Simulation summary

Co₅Ni [Cm, no. 8] / r²SCAN / plasma energy 6.66 eV / RMS Fermi velocity 4.79 ×10⁵ m/s / ρ0 × λ 7.38 ×10⁻¹⁶ Ω m² / lowest plasma frequency ωp 6.31 eV / ωp,max 7.10 eV / resistivity–mean free path product along the best axis 6.88 ×10⁻¹⁶ Ω m²
BaCu4SbP2 [P4/mmm] / r²SCAN / plasma energy 3.98 eV / RMS Fermi velocity 5.68 ×10⁵ m/s / ρ0 × λ 18.8 ×10⁻¹⁶ Ω m² / lowest plasma frequency ωp 2.34 eV / ωp,max 4.58 eV / resistivity–mean free path product along the best axis 14.5 ×10⁻¹⁶ Ω m²
TiRhAl [P6₃/mmc, no. 194] / r²SCAN / plasma energy 3.71 eV / RMS Fermi velocity 4.39 ×10⁵ m/s / ρ0 × λ 16.8 ×10⁻¹⁶ Ω m² / lowest plasma frequency ωp 3.09 eV / ωp,max 3.99 eV / resistivity–mean free path product along the best axis 14.3 ×10⁻¹⁶ Ω m²
Hf3Ni2Pt2As4 [Pm] / r²SCAN / plasma energy 1.33 eV / RMS Fermi velocity 2.18 ×10⁵ m/s / ρ0 × λ 62.4 ×10⁻¹⁶ Ω m² / lowest plasma frequency ωp 0.76 eV / ωp,max 1.61 eV / resistivity–mean free path product along the best axis 42.3 ×10⁻¹⁶ Ω m²
Nb6VGa [Pm-3] / r²SCAN / plasma energy 3.40 eV / RMS Fermi velocity 3.02 ×10⁵ m/s / ρ0 × λ 13.9 ×10⁻¹⁶ Ω m² / transport spin polarisation -22 %
Co2NiPd6 [C2/m] / r²SCAN / plasma energy 5.25 eV / RMS Fermi velocity 4.42 ×10⁵ m/s / ρ0 × λ 10.6 ×10⁻¹⁶ Ω m² / lowest plasma frequency ωp 5.06 eV / ωp,max 5.48 eV / resistivity–mean free path product along the best axis 10.0 ×10⁻¹⁶ Ω m²
NiAuSn₂ [P3̄m1, no. 164] / r²SCAN / plasma energy 6.37 eV / RMS Fermi velocity 7.72 ×10⁵ m/s / ρ0 × λ 10.7 ×10⁻¹⁶ Ω m² / lowest plasma frequency ωp 4.89 eV / ωp,max 7.00 eV / resistivity–mean free path product along the best axis 9.22 ×10⁻¹⁶ Ω m²
Zr3RhC [Cmcm] / r²SCAN / plasma energy 2.74 eV / RMS Fermi velocity 2.31 ×10⁵ m/s / ρ0 × λ 17.1 ×10⁻¹⁶ Ω m² / lowest plasma frequency ωp 2.06 eV / ωp,max 3.51 eV / resistivity–mean free path product along the best axis 11.5 ×10⁻¹⁶ Ω m²
VMn₂Ru [F4̄3m, no. 216] / r²SCAN / plasma energy 4.20 eV / RMS Fermi velocity 3.32 ×10⁵ m/s / ρ0 × λ 10.1 ×10⁻¹⁶ Ω m² / transport spin polarisation -21 %
Ti₃SbN [C2/m, no. 12] / r²SCAN / plasma energy 2.36 eV / RMS Fermi velocity 2.42 ×10⁵ m/s / ρ0 × λ 23.0 ×10⁻¹⁶ Ω m² / lowest plasma frequency ωp 2.18 eV / ωp,max 2.45 eV / resistivity–mean free path product along the best axis 21.6 ×10⁻¹⁶ Ω m²
MgHfPt [P4/nmm, no. 129] / r²SCAN / plasma energy 4.42 eV / RMS Fermi velocity 4.91 ×10⁵ m/s / ρ0 × λ 13.3 ×10⁻¹⁶ Ω m² / lowest plasma frequency ωp 3.31 eV / ωp,max 4.88 eV / resistivity–mean free path product along the best axis 11.0 ×10⁻¹⁶ Ω m²
TiVGa₂ [P4/mmm, no. 123] / r²SCAN / plasma energy 3.73 eV / RMS Fermi velocity 4.21 ×10⁵ m/s / ρ0 × λ 16.2 ×10⁻¹⁶ Ω m² / lowest plasma frequency ωp 3.47 eV / ωp,max 4.22 eV / resistivity–mean free path product along the best axis 13.9 ×10⁻¹⁶ Ω m²